Simulation summary

At the r²SCAN+U level, CsF₆K₂Pu (space group R3, #146) shows a mean Bader effective charge QB of Cs of 0.92 e, a mean Bader effective charge QB of K of 0.89 e, a mean Bader effective charge QB of Pu of 2.28 e and a mean Bader effective charge QB of F of -0.83 e.
At the HSE06 level, CH₃Cl (space group Cmc2₁, #36) shows a theoretical band gap Eg of 7.15 eV.
At the r2SCAN level, Ca₂Cu₃Ga₄Si (space group P4̄m2, #115) shows an interband ε2 at 3 eV of 14 and an interband ε2 at 5 eV of 6.4.
According to r2SCAN, B₂Ru₅ScTa₂ (space group Cmmm, #65) has an interband ε2 at 3 eV of 28 and an interband ε2 at 5 eV of 16.
According to r2SCAN, CCoSr (space group P2₁/c, #14) has a Co quadrupolar coupling constant CQ (absolute value) of 45.2 MHz, a highest pure quadrupole resonance frequency of cobalt of 8.80 MHz, an electric field gradient Vzz at C of 3.16 ×10²¹ V/m² and a η of the EFG at C of 0.65.
At the r²SCAN shifted to the HSE06 gap level, HgP2 (space group P21/c) shows a refractive index in the long-wavelength limit of 3.44, an ε∞ of 11.9, an index of refraction n for 589 nm light of 3.73, a static electronic birefringence of 0.461, a birefringence at 589 nm of 0.727 and a direct absorption edge (α = 1 μm⁻¹) of 0.88 eV.
According to r²SCAN+U+rVV10 shifted to the HSE06 gap, Cl₄I₂K₂Mo (space group C2/m, #12) has a refractive index in the long-wavelength limit of 2.01, an ε∞ of 4.05, an index of refraction n for 589 nm light of 2.12, a static electronic birefringence of 0.104, a birefringence at 589 nm of 0.128 and a direct absorption edge (α = 1 μm⁻¹) of 1.66 eV.
According to r2SCAN, Au₉BaCu₂ (space group I4₁/amd, #141) has an interband ε2 at 3 eV of 7.9 and an interband ε2 at 5 eV of 4.5.
At the r2SCAN level, HfInIrNi (space group F4̄3m, #216) shows a magnetic moment per atom of 0.00 μB per atom.
At the r2SCAN level, Ba₈Sn₂Zn (space group C2/m, #12) shows a Ba 5d PDOS at EF (states/eV/Ba atom) of 0.37, a Zn 3d PDOS at EF (states/eV/Zn atom) of 0.003, a Sn 5s PDOS at EF (states/eV/Sn atom) of 0.014 and a Sn 5p PDOS at EF (states/eV/Sn atom) of 0.10.
According to r2SCAN, Ni5AuAl6 (space group Cmmm) has an occupation n_3d per Ni atom of 9.0, a band center ε_3d − EF of occupied Ni states of -2.31 eV, an occupation n_5d per Au atom of 9.5, a band center ε_5d − EF of occupied Au states of -6.70 eV, an occupation n_3p per Al atom of 2.4 and a band center ε_3p − EF of occupied Al states of -4.69 eV.
At the r²SCAN+rVV10 level, AcAgCl₆Na₂ (space group R3, #146) shows a VBM-referenced center of mass of the occupied Cl 3p partial DOS of -2.17 eV.